Calculated properties

PBEsol ΔSCF on r²SCAN+rVV10 geometries run on hydroxylated m-HfO2(001) at a bridging OH coverage of 7.6 nm⁻², C atom (in C4HF6; bonded to 2 F and C) of reacted hexafluorobutadiene (turned into C4HF6 (with H from the slab, on Hf and O)), coverage = 0.95/nm2 (remark: not checked against measurements; other products may be lower; less sure, as electrons probably drifted into a level that the hole pulls down) finished: chemical shift ΔE_b of the carbon 1s binding energy relative to carbon bonded to 2 fluorine atoms and to carbon in C4F6 vapour = -0.75 eV
PBEsol ΔSCF on r²SCAN+rVV10 geometries run on silanol-terminated SiO2 (α-cristobalite, (101) face) with 4.9 single ≡Si–OH sites per nm², C atom (in a molecule with no bond to the surface; bonded to 3 H and C; C-C 1.51 Å; one of 3 alike) of intact adsorbed Zr(NEtMe)4, coverage = 0.61/nm2 (remark: not checked against measurements; at best metastable, as a reacted form is lower) finished: C 1s BE shift relative to C bonded to 3 H and C in isolated gas-phase TEMAZ = -0.24 eV